ScCuMnGe2 [I-4m2] by PET-OMat-S (machine-learned potential) → softest optical mode frequency at q = 0 (negative if unstable) 96.21 cm^-1
Rb2H2Te [C2/c] by DFT (PBEsol) → softest optical mode frequency at q = 0 (negative if unstable) -109.8 cm^-1, mean electronic dielectric constant ε∞ 3.658, orientationally averaged refractive index in the long-wavelength limit 1.913
solid hydrogen peroxide (HO) [P4_12_12], at 8 GPa by DFT (LDA) → softest optical mode frequency at q = 0 (negative if unstable) 143.6 cm^-1
SiSn [P3m1] by DFT (r2SCAN) → softest optical mode frequency at q = 0 (negative if unstable) 42.74 cm^-1
SrPd2In [P6_3/mmc], -0.5% uniaxial strain along [11-20] by DFT (PBEsol) → softest optical mode frequency at q = 0 (negative if unstable) 38.47 cm^-1
Al4PAs3 [Amm2] by DFT (r2SCAN) → softest optical mode frequency at q = 0 (negative if unstable) 80.21 cm^-1, κl,avg (300 K) 59.63 W m⁻¹ K⁻¹, directionally averaged lattice thermal conductivity at 300 K without isotope scattering 59.63 W m⁻¹ K⁻¹
Ti6O [P-31m], -1% uniaxial strain along [11-20] by hybrid DFT (HSE06) → softest optical mode frequency at q = 0 (negative if unstable) 174.1 cm^-1
C54 TiSi2 by MACE-MPA-0 (machine-learned potential) → softest optical mode frequency at q = 0 (negative if unstable) 181.9 cm^-1